Relaxed structures from a DFT study of P on In's site near the interface of Al2O3 on In-terminated InP(001)

They can include metastable forms and reference structures, such as a clean host or a free molecule. Learned potentials proposed many of the starting structures, and made any amorphous part.

A periodic cell (Al58H2In55O98P49, charge -1, net moment 1 μB), relaxed in r2SCAN:
262
Lattice="11.8136 0 0 0 11.8136 0 0.3338 0.4991 31.6408" pbc="T T T"
In 0.389 0.128 0.008
In 6.398 5.596 0.019
O 7.537 10.617 0.024
In 2.713 3.204 0.249
In 11.625 6.182 0.193
In 5.958 0.094 0.339
In 9.004 3.06 0.263
In 8.823 9.122 0.641
In 2.881 9.108 0.897
P 4.459 4.678 1.549
P 7.368 1.734 1.684
P 7.263 7.418 1.7
P 10.503 10.703 1.715
P 1.449 1.643 1.81
P 10.305 4.638 1.755
P 1.384 7.41 1.836
P 4.481 10.648 1.973
In 8.918 0.235 3.161
In 11.787 3.144 3.225
In 5.859 3.225 3.15
In 3.057 6.064 3.223
In 8.8 6.087 3.234
In 11.77 9.104 3.22
In 5.927 8.976 3.273
In 2.905 0.282 3.373
P 7.438 10.536 4.646
P 4.474 1.743 4.726
P 10.3 1.716 4.736
P 1.516 4.607 4.675
P 7.338 4.623 4.722
P 10.315 7.58 4.677
P 4.404 7.589 4.763
P 1.459 10.523 4.756
In 11.838 6.117 6.137
In 5.949 0.201 6.153
In 11.791 0.223 6.199
In 2.968 3.174 6.218
In 8.834 3.18 6.219
In 5.91 6.119 6.224
In 2.938 9.084 6.247
In 8.875 9.075 6.179
P 10.348 4.673 7.649
P 1.479 1.695 7.671
P 7.376 1.683 7.686
P 4.429 4.652 7.696
P 1.448 7.59 7.678
P 7.391 7.62 7.671
P 4.451 10.578 7.665
P 10.326 10.551 7.676
In 11.823 3.196 9.145
In 2.968 0.235 9.165
In 8.867 0.22 9.168
In 5.914 3.18 9.177
In 2.947 6.134 9.157
In 8.889 6.157 9.154
In 5.913 9.098 9.162
In 11.778 9.065 9.171
P 10.354 1.714 10.616
P 1.457 4.693 10.639
P 7.41 4.682 10.621
P 4.44 7.597 10.615
P 1.465 10.552 10.603
P 7.395 10.561 10.645
P 4.424 1.728 10.656
P 10.315 7.617 10.698
In 11.818 0.22 12.102
In 5.948 0.262 12.114
In 8.909 3.223 12.1
In 2.953 3.25 12.125
In 5.95 6.166 12.128
In 2.913 9.041 12.07
In 11.818 6.147 12.185
In 8.812 9.086 12.2
P 1.458 1.75 13.543
P 4.423 10.525 13.458
P 7.425 1.779 13.56
P 4.462 4.714 13.598
P 10.32 10.599 13.607
P 10.344 4.662 13.657
P 1.476 7.643 13.655
P 7.327 7.628 13.712
In 3.057 0.287 14.871
In 8.847 0.29 15.08
In 11.786 3.136 15.143
In 5.947 3.239 15.079
In 3.03 6.202 15.13
In 5.752 9.144 15.141
In 11.721 9.079 15.137
In 8.911 6.174 15.184
P 4.754 1.398 16.388
P 1.756 4.411 16.441
P 1.413 10.875 16.399
P 7.253 10.717 16.484
P 10.322 1.671 16.678
P 7.393 4.638 16.652
P 10.503 7.485 16.697
P 4.182 7.854 16.771
In 8.799 9.059 17.54
In 3.122 2.68 17.689
P 2.585 9.515 17.653
In 6.135 6.529 17.902
In 12.005 0.462 18.232
In 8.775 3.058 18.173
O 1.364 8.837 18.271
In 6.123 0.29 18.439
In 1.145 5.844 18.405
O 7.257 8.094 18.635
O 3.354 10.254 18.749
O 1.538 1.919 18.88
O 7.784 1.407 19.16
O 4.45 3.256 19.178
H 9.582 4.035 19.349
O 8.591 10.204 19.38
O 3.39 5.905 19.641
O 4.357 0.704 19.711
Al 0.679 8.06 19.733
Al 4.648 4.764 19.979
O 6.075 5.813 19.957
O 11.039 9.049 20.023
Al 7.159 9.263 19.963
O 5.763 10.317 19.955
O 0.762 4.476 20.068
O 11.553 11.566 20.149
Al 1.164 2.808 20.348
Al 4.098 10.867 20.262
Al 10.023 10.569 20.352
Al 4.393 2.177 20.767
O 2.194 8.273 20.831
Al 7.957 1.373 20.963
O 11.382 2.361 20.987
Al 3.105 6.802 21.089
O 11.77 7.01 21.079
O 6.236 2.117 21.166
O 9.518 0.43 21.314
O 2.656 2.862 21.315
O 7.154 8.209 21.443
Al 0.485 5.438 21.48
Al 6.206 6.682 21.519
O 4.793 4.002 21.594
O 8.507 3.028 21.706
Al 10.794 8.376 21.709
Al 11.338 0.709 21.764
O 9.443 9.688 21.828
O 3.081 10.612 21.768
Al 10.242 3.205 22.104
Al 6.687 3.637 22.134
O 2.183 5.649 22.141
O 4.546 6.963 22.107
O 7.305 11.908 22.159
O 4.27 1 22.337
Al 2.074 9.224 22.348
O 10.881 4.846 22.383
O 1.196 0.884 22.519
Al 3.109 4.082 22.613
O 6.938 5.42 22.555
O 0.293 9.165 22.665
Al 5.942 1.019 22.807
O 9.709 7.409 22.763
Al 8.319 8.604 22.825
Al 8.916 11.432 23.019
Al 2.781 12.032 22.995
O 10.795 11.516 23.268
O 10.96 2.337 23.464
O 6.463 2.655 23.589
Al 10.249 5.978 23.619
O 2.78 8.139 23.624
O 1.591 3.751 23.756
O 4.171 4.837 23.848
Al 1.008 2.047 23.925
Al 3.772 6.637 23.93
O 8.401 9.983 24.028
Al 11.795 10.322 23.988
O 7.467 7.687 24.141
O 1.828 10.493 24.104
O 8.783 1.101 24.154
Al 7.347 5.957 24.219
O 2.754 1.308 24.48
O 8.96 5.144 24.452
O 6.116 0.406 24.569
O 11.707 6.358 24.557
Al 7.288 1.719 24.804
Al 1.164 5.102 24.882
Al 10.267 1.621 25.061
O 5.096 6.885 25.075
Al 2.362 9.077 25.068
O 12.048 1.411 25.394
Al 5.001 4.814 25.412
O 2.603 5.95 25.399
Al 8.053 8.916 25.44
O 10.993 9.594 25.379
O 6.775 4.837 25.451
O 9.434 7.576 25.795
Al 11.35 7.79 25.826
O 6.28 9.561 25.808
Al 8.5 4.096 25.915
Al 3.616 1.55 26.008
O 10.179 3.296 25.968
Al 5.964 11.27 26.034
O 4.517 3.145 26.111
O 1.243 8.355 26.219
O 3.635 9.023 26.213
O 7.756 2.485 26.281
Al 5.264 8.193 26.32
O 9.704 0.442 26.482
O 1.014 4.334 26.484
O 4.495 11.967 26.708
Al 10.288 10.51 26.878
Al 0.701 1.032 27.012
O 8.642 9.683 26.999
Al 2.638 5.167 27.141
O 4.539 5.43 27.13
Al 11.37 3.629 27.25
O 11.18 6.567 27.179
O 12.052 11.212 27.22
O 2.333 1.57 27.279
Al 9.411 6.603 27.262
O 6.782 7.473 27.324
O 6.845 12.074 27.381
O 8.751 4.991 27.46
Al 8.383 1.185 27.561
Al 2.581 8.268 27.58
Al 4.808 3.733 27.87
O 11.481 2.038 28.058
O 2.047 6.576 28.08
O 4.422 7.884 28.129
Al 5.75 6.298 28.244
O 3.058 3.9 28.393
Al 7.915 8.74 28.373
O 10.916 9.367 28.394
Al 5.307 0.522 28.472
Al 0.392 6.181 28.527
O 4.832 2.192 28.614
O 6.3 4.569 28.565
O 8.803 2.594 28.746
O 2.004 9.614 28.746
O 11.684 4.497 28.821
O 9.027 7.358 28.765
Al 0.39 10.452 28.776
Al 3.011 2.031 28.913
Al 8.008 4.162 28.915
O 6.517 9.676 29.033
O 9.037 12.009 29.021
O 3.639 12.027 29.273
Al 10.39 1.333 29.365
Al 5.264 8.58 29.552
Al 10.245 8.323 29.735
O 11.712 7.154 29.822
O 11.644 11.798 29.842
O 5.921 6.969 29.948
O 8.785 9.466 29.909
Al 3.013 10.559 29.88
Al 7.778 10.989 29.877
O 6.339 12.147 29.933
O 1.711 2.207 30.136
Al 0.505 3.506 30.173
O 8.123 4.749 30.622
O 4.136 9.377 30.586
O 10.848 2.518 30.736
H 4.278 2.877 30.943
O 1.257 4.725 31.217
O 2.039 10.843 31.308
O 10.485 8.26 31.521

A periodic cell (Al58H2In55O98P49), relaxed in r2SCAN:
262
Lattice="11.8136 0 0 0 11.8136 0 0.3338 0.4991 31.6408" pbc="T T T"
In 0.392 0.127 0.006
In 6.402 5.594 0.021
O 7.541 10.617 0.024
In 2.715 3.205 0.25
In 11.625 6.181 0.195
In 5.961 0.093 0.336
In 9.006 3.058 0.265
In 8.825 9.121 0.643
In 2.881 9.107 0.898
P 4.458 4.682 1.551
P 7.365 1.736 1.685
P 7.261 7.421 1.702
P 10.503 10.706 1.717
P 1.448 1.646 1.811
P 10.302 4.64 1.757
P 1.381 7.413 1.839
P 4.479 10.652 1.972
In 5.856 3.229 3.148
In 8.916 0.239 3.157
In 11.785 3.147 3.221
In 3.054 6.069 3.22
In 8.796 6.09 3.232
In 11.768 9.108 3.219
In 5.924 8.981 3.269
In 2.904 0.285 3.37
P 7.431 10.545 4.646
P 4.468 1.75 4.727
P 10.294 1.723 4.737
P 1.509 4.614 4.675
P 7.33 4.631 4.725
P 10.309 7.587 4.678
P 4.396 7.6 4.763
P 1.456 10.529 4.758
In 5.944 0.211 6.147
In 11.83 6.123 6.131
In 11.786 0.23 6.191
In 2.961 3.183 6.21
In 8.828 3.189 6.214
In 5.9 6.131 6.216
In 2.933 9.092 6.247
In 8.868 9.085 6.171
P 1.469 1.707 7.671
P 7.367 1.697 7.69
P 4.415 4.667 7.694
P 10.336 4.684 7.653
P 1.436 7.598 7.681
P 7.379 7.636 7.67
P 4.444 10.594 7.669
P 10.318 10.563 7.674
In 11.81 3.203 9.136
In 8.87 6.171 9.142
In 8.865 0.237 9.158
In 2.959 0.253 9.157
In 5.903 3.201 9.164
In 2.929 6.139 9.152
In 5.91 9.119 9.156
In 11.765 9.075 9.16
P 10.343 1.729 10.625
P 1.435 4.698 10.647
P 7.394 4.701 10.625
P 4.427 7.612 10.604
P 1.448 10.569 10.595
P 4.41 1.759 10.656
P 10.29 7.634 10.696
P 7.394 10.585 10.651
In 2.899 9.057 12.038
In 11.808 0.229 12.095
In 5.955 0.311 12.091
In 8.895 3.244 12.093
In 2.93 3.258 12.129
In 5.927 6.188 12.112
In 11.772 6.145 12.164
In 8.81 9.113 12.2
P 4.411 10.568 13.406
P 1.445 1.743 13.564
P 7.414 1.821 13.581
P 4.43 4.753 13.6
P 1.429 7.665 13.612
P 10.321 10.619 13.631
P 10.308 4.677 13.682
P 7.303 7.653 13.709
In 3.08 0.302 14.865
In 8.844 0.321 15.081
In 11.767 3.138 15.134
In 5.907 3.278 15.073
In 2.907 6.196 15.074
In 11.709 9.066 15.135
In 5.782 9.255 15.065
In 8.874 6.212 15.19
P 4.757 1.422 16.389
P 1.729 4.407 16.447
P 1.541 10.762 16.414
P 7.247 10.757 16.494
P 10.332 1.672 16.702
P 7.286 4.738 16.676
P 10.479 7.495 16.71
P 4.127 7.934 16.654
In 8.778 9.08 17.529
In 3.125 2.695 17.697
P 2.687 9.418 17.712
In 6.045 6.607 17.974
In 0.233 0.432 18.231
In 8.751 3.097 18.198
O 1.467 8.727 18.28
In 1.026 5.811 18.396
In 6.115 0.323 18.454
O 7.184 8.164 18.618
O 3.483 10.137 18.779
O 1.542 1.918 18.872
O 7.793 1.429 19.153
O 4.461 3.26 19.178
H 9.578 4.133 19.305
O 8.62 10.198 19.37
O 3.431 5.932 19.622
O 4.318 0.705 19.686
Al 0.692 8.027 19.759
Al 4.652 4.759 19.996
O 6.08 5.821 19.965
O 11.076 9.043 20.02
Al 7.178 9.297 19.989
O 5.815 10.391 20.006
O 0.77 4.46 20.078
O 11.575 11.56 20.141
Al 4.134 10.883 20.31
Al 1.169 2.789 20.356
Al 10.048 10.561 20.353
Al 4.394 2.168 20.77
O 2.196 8.254 20.841
Al 7.969 1.363 20.966
O 11.38 2.353 20.979
Al 3.121 6.792 21.092
O 11.773 6.988 21.089
O 6.238 2.099 21.156
O 9.53 0.414 21.302
O 2.667 2.851 21.315
O 7.163 8.208 21.437
Al 0.494 5.419 21.497
Al 6.215 6.684 21.541
O 4.803 3.989 21.598
O 8.514 3.019 21.693
Al 10.802 8.362 21.713
Al 11.344 0.708 21.775
O 9.451 9.665 21.809
O 3.083 10.593 21.769
Al 10.246 3.195 22.109
Al 6.692 3.622 22.136
O 2.199 5.632 22.129
O 4.555 6.959 22.113
O 7.321 11.9 22.157
O 4.282 0.957 22.317
O 10.886 4.832 22.391
Al 2.077 9.209 22.36
O 1.207 0.878 22.513
Al 3.113 4.071 22.625
O 6.945 5.407 22.552
O 0.297 9.149 22.671
Al 5.951 0.998 22.811
O 9.715 7.395 22.761
Al 8.331 8.591 22.826
Al 8.924 11.426 23.027
Al 2.784 12.014 23.004
O 10.802 11.495 23.256
O 10.968 2.309 23.453
O 6.469 2.634 23.582
Al 10.252 5.969 23.628
O 2.784 8.126 23.631
O 1.59 3.746 23.752
O 4.178 4.828 23.85
Al 1.018 2.036 23.928
Al 3.773 6.627 23.948
O 8.414 9.97 24.022
Al 11.798 10.309 23.993
O 7.469 7.675 24.131
O 1.837 10.484 24.097
O 8.792 1.094 24.151
Al 7.35 5.946 24.224
O 8.961 5.13 24.449
O 2.767 1.306 24.472
O 6.126 0.388 24.565
O 11.714 6.349 24.556
Al 7.294 1.705 24.807
Al 1.165 5.093 24.891
Al 10.272 1.612 25.07
O 5.105 6.874 25.079
Al 2.369 9.069 25.075
O 12.055 1.395 25.391
Al 5.006 4.804 25.42
O 6.779 4.822 25.45
O 2.608 5.939 25.399
Al 8.058 8.906 25.44
O 10.996 9.585 25.382
O 9.437 7.562 25.788
Al 11.355 7.783 25.83
O 6.286 9.55 25.801
Al 8.505 4.086 25.917
Al 3.62 1.544 26.012
O 10.189 3.289 25.961
Al 5.967 11.258 26.036
O 4.521 3.137 26.111
O 1.248 8.349 26.219
O 3.643 9.015 26.217
O 7.764 2.475 26.278
Al 5.271 8.184 26.326
O 9.706 0.434 26.48
O 1.019 4.323 26.487
O 4.497 11.958 26.702
Al 10.29 10.502 26.886
Al 0.703 1.024 27.016
O 8.645 9.673 26.996
Al 2.642 5.158 27.149
O 4.542 5.423 27.133
O 11.183 6.56 27.179
O 12.055 11.204 27.221
O 2.335 1.564 27.277
Al 11.371 3.624 27.255
Al 9.414 6.596 27.263
O 6.786 7.464 27.323
O 6.847 12.067 27.377
O 8.758 4.982 27.459
Al 8.386 1.176 27.564
Al 2.586 8.261 27.586
Al 4.812 3.726 27.876
O 11.48 2.031 28.056
O 2.049 6.569 28.081
O 4.426 7.876 28.132
Al 5.753 6.292 28.249
O 3.062 3.892 28.396
Al 7.917 8.734 28.375
O 10.916 9.363 28.395
Al 5.31 0.513 28.473
Al 0.393 6.176 28.532
O 4.834 2.182 28.612
O 6.304 4.563 28.566
O 8.805 2.587 28.746
O 2.006 9.607 28.748
O 11.687 4.492 28.823
O 9.029 7.352 28.764
Al 0.392 10.445 28.779
Al 3.013 2.023 28.914
Al 8.012 4.156 28.918
O 6.517 9.672 29.028
O 9.04 12 29.018
O 3.641 12.02 29.27
Al 10.392 1.327 29.368
Al 5.266 8.576 29.556
Al 10.245 8.318 29.737
O 11.713 7.152 29.824
O 11.646 11.793 29.842
O 8.783 9.46 29.909
Al 3.015 10.553 29.881
Al 7.78 10.983 29.878
O 6.343 12.142 29.931
O 5.928 6.966 29.95
O 1.712 2.201 30.136
Al 0.506 3.502 30.177
O 8.126 4.746 30.624
O 4.138 9.373 30.588
O 10.849 2.514 30.737
H 4.28 2.878 30.944
O 1.257 4.723 31.22
O 2.04 10.84 31.308
O 10.484 8.257 31.524

A periodic cell (Al58H2In55O98P49, charge -2), relaxed in r2SCAN:
262
Lattice="11.8136 0 0 0 11.8136 0 0.3338 0.4991 31.6408" pbc="T T T"
In 0.377 0.131 0.001
In 6.39 5.598 0.008
O 7.552 10.64 0.016
In 2.709 3.211 0.229
In 11.63 6.188 0.181
In 5.968 0.103 0.34
In 9 3.069 0.255
In 8.831 9.135 0.633
In 2.887 9.114 0.898
P 4.479 4.657 1.542
P 7.393 1.728 1.686
P 10.33 4.63 1.742
P 7.291 7.408 1.685
P 10.525 10.695 1.713
P 1.477 1.634 1.796
P 1.412 7.394 1.825
P 4.511 10.633 1.968
In 8.954 0.231 3.163
In 11.826 3.139 3.214
In 5.893 3.22 3.152
In 3.095 6.053 3.214
In 8.836 6.083 3.225
In 11.805 9.094 3.212
In 5.97 8.964 3.267
In 2.943 0.279 3.363
P 7.494 10.51 4.637
P 4.527 1.719 4.718
P 10.36 1.697 4.725
P 1.572 4.583 4.663
P 7.393 4.604 4.711
P 4.465 7.56 4.75
P 10.368 7.558 4.667
P 1.516 10.499 4.737
In 6.013 0.177 6.149
In 0.092 6.099 6.13
In 11.86 0.201 6.191
In 3.03 3.153 6.216
In 8.901 3.163 6.21
In 5.978 6.097 6.225
In 3.008 9.061 6.23
In 8.942 9.056 6.181
P 10.434 4.636 7.631
P 4.53 10.537 7.647
P 7.463 1.647 7.666
P 1.559 1.658 7.663
P 4.512 4.613 7.687
P 1.542 7.555 7.659
P 7.477 7.583 7.666
P 10.419 10.515 7.666
In 11.909 3.163 9.145
In 8.992 6.12 9.149
In 3.057 0.191 9.16
In 8.97 0.196 9.159
In 6.004 3.135 9.17
In 3.039 6.098 9.157
In 11.896 9.037 9.164
In 6 9.063 9.159
P 4.535 1.66 10.637
P 10.457 1.676 10.617
P 1.566 4.636 10.628
P 7.524 4.622 10.594
P 4.54 7.552 10.606
P 1.57 10.519 10.612
P 7.512 10.518 10.612
P 10.47 7.55 10.665
In 6.075 0.206 12.111
In 11.935 0.2 12.131
In 3.052 3.164 12.112
In 9.012 3.181 12.119
In 6.07 6.106 12.104
In 3.024 9 12.086
In 8.974 9.041 12.132
In 0.146 6.09 12.208
P 4.609 10.431 13.444
P 4.593 4.611 13.534
P 1.598 1.692 13.59
P 7.541 1.718 13.571
P 7.54 7.546 13.6
P 10.425 10.552 13.579
P 10.486 4.585 13.669
P 1.622 7.574 13.669
In 3.221 11.971 14.867
In 6.056 3.185 15.086
In 3.264 6.128 15.108
In 5.984 8.99 15.084
In 11.853 9.057 15.114
In 8.972 12.045 15.106
In 11.903 3.068 15.221
In 9.053 6.128 15.165
P 1.561 10.78 16.333
P 4.789 1.406 16.417
P 1.807 4.5 16.475
P 7.338 10.673 16.47
P 7.56 4.563 16.634
P 10.471 1.527 16.742
P 10.578 7.506 16.687
P 4.531 7.668 16.657
In 8.894 9.078 17.631
In 3.084 2.667 17.669
In 6.355 6.462 17.861
P 2.32 9.382 17.89
In 8.893 2.944 18.162
In 0.358 11.991 18.325
In 1.265 6.073 18.386
In 6.127 12.06 18.429
O 7.378 8.052 18.703
O 0.919 9.593 18.666
O 3.289 10.25 18.766
O 1.504 1.883 18.868
O 7.754 1.409 19.175
O 4.391 3.296 19.163
H 9.606 3.962 19.364
O 8.492 10.301 19.427
O 3.326 5.968 19.641
O 4.344 0.716 19.719
Al 0.515 8.224 19.765
Al 4.582 4.813 19.95
O 6.026 5.84 19.938
O 5.714 10.306 19.928
O 0.713 4.562 19.972
Al 7.119 9.27 19.967
O 10.748 9.03 20.073
Al 4.041 10.869 20.227
Al 1.096 2.874 20.265
O 11.479 11.56 20.275
Al 9.909 10.639 20.425
Al 4.334 2.213 20.735
O 2.1 8.329 20.851
Al 7.892 1.415 20.976
O 11.347 2.415 20.974
Al 3.024 6.864 21.088
O 11.684 7.071 21.079
O 6.18 2.166 21.163
O 2.576 2.915 21.271
O 9.45 0.502 21.375
Al 0.414 5.487 21.409
Al 6.137 6.711 21.503
O 7.078 8.244 21.474
O 4.726 4.055 21.572
O 8.443 3.081 21.71
Al 10.671 8.408 21.749
Al 11.276 0.774 21.811
O 3.047 10.652 21.79
O 9.329 9.785 21.93
Al 10.186 3.244 22.073
Al 6.623 3.682 22.122
O 2.102 5.682 22.116
O 4.477 6.996 22.101
O 7.224 11.945 22.17
O 4.199 1.093 22.334
O 10.829 4.886 22.351
Al 2 9.281 22.364
O 1.142 0.909 22.542
Al 3.044 4.12 22.573
O 6.874 5.462 22.553
O 12.012 9.217 22.651
Al 5.87 1.077 22.798
O 9.608 7.445 22.796
Al 8.211 8.656 22.872
Al 8.833 11.456 23.048
Al 2.741 12.081 22.973
O 10.905 2.356 23.433
O 10.717 11.583 23.359
O 6.394 2.708 23.588
Al 10.197 5.999 23.601
O 2.703 8.154 23.625
O 1.547 3.775 23.753
O 4.104 4.865 23.832
Al 0.97 2.078 23.924
Al 3.716 6.664 23.916
Al 11.72 10.349 23.998
O 8.294 10.026 24.097
O 1.748 10.49 24.113
O 8.695 1.146 24.162
Al 7.302 5.979 24.215
O 7.392 7.711 24.182
O 8.912 5.163 24.445
O 2.707 1.309 24.49
O 6.03 0.456 24.574
O 11.646 6.377 24.553
Al 7.205 1.768 24.808
Al 1.112 5.123 24.87
Al 10.218 1.61 25.021
O 5.028 6.903 25.078
Al 2.287 9.081 25.074
O 12.001 1.459 25.394
Al 4.947 4.833 25.392
O 6.724 4.859 25.445
O 2.549 5.966 25.402
O 10.93 9.593 25.384
Al 7.983 8.925 25.483
O 9.373 7.588 25.819
Al 11.287 7.796 25.831
O 6.212 9.578 25.843
Al 8.454 4.108 25.905
Al 3.58 1.553 26.004
O 10.122 3.296 25.955
Al 5.918 11.292 26.026
O 4.474 3.155 26.098
O 1.178 8.357 26.234
O 3.566 9.028 26.216
O 7.689 2.51 26.295
Al 5.197 8.204 26.326
O 9.659 0.445 26.462
O 0.963 4.346 26.474
O 4.454 11.974 26.72
Al 10.235 10.517 26.875
Al 0.661 1.039 26.996
O 8.593 9.693 27.029
Al 2.594 5.171 27.129
O 4.499 5.436 27.125
Al 11.322 3.623 27.23
O 11.128 6.561 27.176
O 12.007 11.219 27.206
O 2.294 1.567 27.276
Al 9.362 6.602 27.272
O 6.746 7.481 27.33
O 6.809 12.082 27.377
Al 8.349 1.192 27.545
O 8.705 4.991 27.458
Al 2.526 8.269 27.579
Al 4.77 3.737 27.855
O 11.442 2.036 28.049
O 2.007 6.574 28.08
O 4.382 7.893 28.123
Al 5.716 6.297 28.236
O 3.018 3.899 28.377
Al 7.883 8.736 28.394
O 10.884 9.365 28.388
Al 5.28 0.527 28.473
Al 0.351 6.167 28.512
O 4.799 2.196 28.602
O 6.261 4.569 28.563
O 8.771 2.589 28.746
O 1.964 9.622 28.748
O 11.646 4.486 28.81
O 8.992 7.352 28.783
Al 0.352 10.457 28.761
Al 2.979 2.029 28.902
Al 7.97 4.153 28.908
O 9.016 12.003 29.001
O 6.494 9.674 29.058
O 3.615 12.029 29.279
Al 10.361 1.332 29.358
Al 5.231 8.577 29.547
Al 10.227 8.321 29.733
O 11.677 7.135 29.811
O 11.62 11.797 29.837
O 5.883 6.965 29.944
O 8.767 9.464 29.921
Al 2.982 10.561 29.879
Al 7.763 10.992 29.872
O 6.321 12.153 29.933
O 1.684 2.199 30.127
Al 0.484 3.503 30.158
O 8.103 4.743 30.614
O 4.103 9.374 30.576
O 10.83 2.514 30.729
H 4.259 2.911 30.889
O 1.25 4.722 31.196
O 2.03 10.846 31.321
O 10.507 8.285 31.515
